Calculated properties

HSE06 hybrid DFT predicts that In on Cd's site in HgCdSeS (R3m) has a transition level ε(+/0) measured from the VBM of 0.69 eV and a transition level ε(+/0) measured down from the CBM of 0.00 eV.

r2SCAN+rVV10 with HSE06 band edges predicts that an Er dopant on a Sr site in S3 Se1 Sr4 (C2/m) (crystallographic site 4i, (x, y, z) = (0.37, 0, 0.13)) (remark: 4f levels left out) has a transition level ε(+/0) measured from the VBM of 3.22 eV and a transition level ε(+/0) measured down from the CBM of 0.05 eV.

r2SCAN meta-GGA gives a Zn dopant on an Al site next to a Hf dopant on an Al site in α-aluminum oxide (R-3c) (remark: Hf_Al–Zn_Al(-2) is lower with its parts further apart) a transition level ε(-/2-) measured from the VBM of 6.87 eV.

r2SCAN with HSE06 band edges gives a H interstitial in PZT 75/25 (P1) a transition level ε(+/-) measured from the VBM of 3.15 eV and a transition level ε(+/-) measured down from the CBM of 0.82 eV.